Calculations on RhSeF in P3m1 with HSE06 + spin-orbit coupling yield an undoped conductivity σ divided by scattering time τ at 900 K of 0.00016 ×10¹⁸ per Ω m s. Calculations on Cu$_2$CdSiSe$_2$S$_2$ in Fmm2 with r2SCAN + spin-orbit coupling (remark: The undoped crystal's own electrons and holes change the coefficient by 10 μV/K or more up to 10¹⁸ per cm³ at 900 K, and the second set's often at heavier doping and lower temperature too. Those values hang on the gap, and on giving electrons and holes the same relaxation time. r2SCAN usually makes a gap too narrow. HSE06 gives these bands a gap of 1.86 eV) yield a σ$_{aa}$/τ at zero doping and T = 600 K of 0.00017 ×10¹⁸ per Ω m s, a σ$_{aa}$/τ at zero doping and T = 900 K of 0.012 ×10¹⁸ per Ω m s, a b-axis electrical conductivity per relaxation time σ/τ of the undoped material at 600 K of 0.00017 ×10¹⁸ per Ω m s, a b-axis electrical conductivity per relaxation time σ/τ of the undoped material at 900 K of 0.012 ×10¹⁸ per Ω m s, a conductivity-to-relaxation-time ratio (undoped, c direction, 600 K) of 0.00016 ×10¹⁸ per Ω m s and a conductivity-to-relaxation-time ratio (undoped, c direction, 900 K) of 0.011 ×10¹⁸ per Ω m s.